DFT results

According to RPA@r2SCAN, cubic TiRhCuAl (space group F-43m) has a formation energy of -0.6 eV atom⁻¹. According to PBEsol+D3(BJ), trigonal Cd2Al2S2Se3 (space group P-3m1) has a lowest zone-centre optic mode frequency (negative when imaginary) of 38.05 cm⁻¹.